{"formula": "cubic In₂O₃", "case": "aluminum–aluminum complex (Al(In)–Al(In)), charge +1, spin 1/2, on the In site with 6 O at a mean 2.18 Å and the In site with 6 O at a mean 2.19 Å, about C1 symmetry, nucleus: In with 6 O at 2.13 to 2.25 Å, 3.88 Å from the atom with the most spin", "xc": "HSE06", "remark": "the isotropic part lacks core polarization", "smallest-magnitude principal component of the indium-115 hyperfine interaction [MHz]": -47.0, "A(¹¹⁵In) principal value (second largest in magnitude) [MHz]": -51.8, "largest-magnitude principal value of the ¹¹⁵In hyperfine tensor [MHz]": -52.7}